{"compound": "amorphous Ga-Zn-O with Ga:Zn = 2:1", "system": "Ga atom (bonded to 4 O and 1 H; to 4 O without the defect; 1.75 Å from the defect) at an O vacancy holding one H (charge -1; as H on metal; the missing O was bonded to 2 Ga and 2 Zn; nearest metals Ga at 1.8 Å, Zn at 2.1 Å, Zn at 2.1 Å, Ga at 2.4 Å and Ga at 3.3 Å)", "method": "LAK on r²SCAN geometries", "remark": "such values missed their lab check; a learned potential made the glass; metals trap two of the electrons; includes a lasting rearrangement of the glass", "quadrupole interaction constant C_Q of the ⁷¹Ga nucleus [MHz]": 6.6}
{"compound": "amorphous In-Ga oxide (In:Ga = 1:1)", "system": "Ga atom (bonded to 5 O; 2.52 Å from the defect) at interstitial H (charge +1; as a hydroxyl; nearest metals In at 2.5 Å, Ga at 2.5 Å, Ga at 2.7 Å, Ga at 3.1 Å and Ga at 3.1 Å)", "method": "HSE06 on r²SCAN geometries", "remark": "such values missed their lab check; a learned potential made the glass; includes a lasting rearrangement of the glass", "quadrupole interaction constant C_Q of the ⁷¹Ga nucleus [MHz]": -13.8}